crystal, symmetry, functional, magnetic moment per atom [μ_B/atom]
tetragonal LaYB₄C₄, P4/m, r²SCAN, 0.00
hexagonal ThCo₂Ir₃, P6/mmm, r²SCAN, 0.00